First-principles data

| Compound | Symmetry | Case | Method | Remark | Result |
|---|---|---|---|---|---|
| GeHf3SiTa | Aem2 | - | r²SCAN | - | E_f -0.69 eV/atom |
| L12 Pt3Sn | Pm-3m | - | HSE03 | - | near-Fermi-level density of states (DOS, window half-width ≈ 0.4 eV) 0.259 states/eV per atom |
| NiPd3Zn2 | Cmmm | - | PET-OMat-S (machine-learned potential) | - | bulk elastic modulus 151 GPa |
| Hg2Se3Zn | P3m1 | P-for-Se substitution (next to 4 Hg), substitution level 1/12 | WC | doubtful: it includes the strain energy of another functional's geometry | substitution energy 1.07 eV |
| FNaO4SZn | C2/c | Se-for-O substitution (site 2 of 2), substitution level 1/16 | PBEsol | - | calculated largest eigenvalue gap in the neighborhood of the Fermi level 3.066 eV; calculated E_gap (HOMO-LUMO) 3.066 eV |
| CoMg | Fd-3m | neutral Mg vacancy, supercell size: 24 atoms | TM | doubtful | M_tot per cell 17.85 Bohr magnetons |
| PtTe2 | P-3m1 | - | LDA | - | near-Fermi-level density of states (DOS, window half-width ≈ 0.4 eV) 0.402 states/eV per atom |
| keatite (silicon dioxide) | - | Se-for-O substitution (site 1 of 3), substitution level 1/24 | SevenNet-0+D3(BJ) (machine-learned potential) | - | substitution energy 4.72 eV |
| CaMg2Cu4 | I4/mmm | - | PET-OMat-S (machine-learned potential) | - | E_f -0.09 eV/atom |
| copper(II) molybdate-III | - | (001)-oriented surface, thickness t = 17.4 Å | PBEsol | not the ground state; doubtful: two programs disagree under PBEsol | magnetic moment 0.14 μB per atom |
| Ni6PtZn2 | C2/m | - | r²SCAN | - | a-axis lattice constant 8.005 Å; unit-cell parameter b 3.594 Å; unit-cell parameter c 7.645 Å; crystallographic density Dx 10.79 g/cc; average nearest-neighbour interatomic distance 2.473 Å; angle between the a and c axes of the conventional cell 108.3 ° |
| Ag3FrS2 | P-3m1 | neutral interstitial Ag, supercell size: 36 atoms | HSE06 | - | calculated largest eigenvalue gap in the neighborhood of the Fermi level 1.276 eV; calculated E_gap (HOMO-LUMO) 0.258 eV; M_tot per cell 1 Bohr magnetons; highest spin moment of any atom 0.227 Bohr magnetons |
| AgInMg2S4 | I-42m | - | PBEsol | - | bulk elastic modulus 60 GPa |
| Cl6LiPbRb | P312 | - | PET-MAD-S 1.6 (machine-learned potential) | - | stiffness matrix element C44 7.31 GPa; νH 0.281; polycrystalline longitudinal sound velocity 2.764 km/s; polycrystalline transverse sound velocity 1.524 km/s; Debye temperature from elastic wave velocities 160.5 K |
| AlAsB3N3 | Pm | S-for-N substitution (site 3 of 3), substitution level 1/12 | HSE06 | - | near-Fermi-level density of states (DOS, window half-width ≈ 0.4 eV) 0.146 states/eV per atom |
| yttrium orthoscandate | Pnma | (001)-oriented surface, thickness t = 8.1 Å | TM | - | calculated smallest valence-to-conduction band gap at the same k-point 3.522 eV |